First-principles data

Calculations on ordered InP₀.₅As₀.₅ (No. 115) with PBE0 yield a computed lowest direct bandgap of 1.499 eV.
Calculations on MgS (magnesium sulphide) (No. 136) (6 GPa) with r2SCAN yield a Tr(κL)/3 at room temperature of 32.01 W m⁻¹ K⁻¹ and a directionally averaged lattice thermal conductivity at room temperature without isotope scattering of 34.62 W m⁻¹ K⁻¹.
With r2SCAN+D3(BJ), we obtain for As2SSe2 (R-3m) (-1.5% biaxial strain in the (0001) plane) a computed lowest direct bandgap of 0.738 eV.
Calculations on Li₅Br₄F (No. 166) with HSE06 yield a computed lowest direct bandgap of 5.675 eV.
Calculations on La₂Al₂SeS₃ (No. 6) with HSE06 (remark: doubtful: it includes the strain energy of another functional's geometry) yield a LaAlSe₂–LaAlS₂ mixing energy (P21/m endmembers as reference) of 14.49 meV per atom.
Calculations on YCuTl5 (P4/mmm) with SevenNet-l3i5 (machine-learned potential) yield a G_VRH of 8.29 GPa, a VRH Young's modulus of 23.44 GPa, a C11 of 52.19 GPa, a C12 of 40.53 GPa, a C13 of 41.16 GPa and a C33 of 55.59 GPa.
With AM05, we obtain for Ag₃BiSe₄ (No. 215) an average volume per atom of 28.5 A^3/atom.
With r2SCAN, we obtain for MgNi₂Al (No. 123) (+1.5% strain applied along the [110] axis) a N(E) within ~0.2 eV of EF of 0.537 states/eV per atom, a mean Fermi speed of 4.908 10⁵ m/s, an elastic strain energy of 1.212 meV per atom and a uniaxial stress (tension positive) of 2.465 GPa.
With DD-RSH-CAM, we obtain for Mg₂ZnO₃ (No. 71) (2 GPa) a computed band gap Eg of 6.54 eV.
With HSE06, we obtain for MgBeSi₂As₄ (No. 82) a computed band gap Eg of 1.82 eV.
Calculations on HfSnO₄ (No. 65) (2.5 GPa) with PET-MAD-S 1.6+D3(BJ) (machine-learned potential) yield an average volume per atom of 12.1 A^3/atom.
With r2SCAN, we obtain for ErIrSi₃ (No. 107) an average volume per atom of 17.0 A^3/atom.
With r2SCAN+D3(BJ), we obtain for In₃Ga₂P₂Sb₃ (No. 5) an E_f of -0.27 eV per atom.
Calculations on Ba2ZnCd3O6 (C2) with MACE-MPA-0 (machine-learned potential) yield an E_f of -1.71 eV per atom.
With r2SCAN+SOC, we obtain for Ti₃W₂Al (No. 123) an average volume per atom of 16.1 A^3/atom.
With LDA, we obtain for K₂Na₂MgZn₃P₄ (No. 42) (remark: doubtful: it includes the strain energy of another functional's geometry) an E_f of -0.47 eV per atom.
Calculations on AgIn₂AsS₂ (No. 119) with LDA yield a G_VRH of 19.64 GPa, a VRH Young's modulus of 53.65 GPa, a C11 of 104.0 GPa, a C12 of 40.43 GPa, a C13 of 57.50 GPa and a C33 of 80.24 GPa.
Calculations on HfCrSi2C4 (P3m1) (on the lattice of HfMoSi2C4) with r2SCAN+SOC yield a net magnetic moment μ of 0.25 Bohr magnetons per atom.
With PET-OMat-S (machine-learned potential), we obtain for TiMoPt₆ (No. 123) an average volume per atom of 15.5 A^3/atom.
Calculations on Pb3SnSeTe3 (P4/mmm) (+2% biaxial strain in the (001) plane) with PBEsol yield a lowest zone-centre optic mode frequency (negative when imaginary) of -50.87 cm-1.
Calculations on half-Heusler MgCuSb with WC yield a N(E) within ~0.4 eV of EF of 0.131 states/eV per atom.
Calculations on Na₂PbSnCl₆ (No. 146) with B3LYP+SOC yield a computed lowest direct bandgap of 4.168 eV, a G_VRH of 4.96 GPa, a VRH Young's modulus of 12.38 GPa, a C11 of 16.84 GPa, a C12 of 7.43 GPa and a C13 of 3.68 GPa.
With r2SCAN+rVV10, we obtain for LaMn₂Ge₂ (No. 69) an average volume per atom of 19.9 A^3/atom.
With r2SCAN+D4, we obtain for RbZn2BO3Cl2 (R32) an E_f of -2.06 eV per atom.
With HSE06, we obtain for BaAs₂ (No. 15) (remark: doubtful) a lowest zone-centre optic mode frequency (negative when imaginary) of 18.22 cm-1.
With PBEsol+D3(BJ), we obtain for Rb₂LiAlH₆ (No. 164) an electron effective mass m* of 0.42 mₑ.
With HSE06, we obtain for HfLu₂Au (No. 123) a ΘD (elastic) of 203.3 K.
With PET-OMat-S (machine-learned potential), we obtain for TiNbNi₂Zn₂ (No. 164) (uniaxially strained by +2% along [11̄00], zero transverse strain) a lowest zone-centre optic mode frequency (negative when imaginary) of 90.88 cm-1.
With PET-MAD-S 1.6 (machine-learned potential), we obtain for Ga₃Al₂PAs₄ (No. 160) a C44 of 36.31 GPa, an isotropic Poisson ratio (VRH) of 0.247, an estimated Vickers hardness (empirical correlation) of 6.277 GPa, a longitudinal acoustic velocity (polycrystalline average) of 5.291 km s⁻¹, a polycrystalline transverse sound velocity of 3.068 km s⁻¹ and a ΘD (elastic) of 360.0 K.
With r2SCAN, we obtain for TiCuAl6 (P4/mmm) an E_f of -0.19 eV per atom.
Calculations on Ba₄BiCl₅ (No. 71) with r2SCAN+D3(BJ)-ATM yield an E_f of -2.50 eV per atom.
With PET-OMat-S (machine-learned potential), we obtain for Na₄Au₂PSb (No. 38) an E_f of -0.47 eV per atom.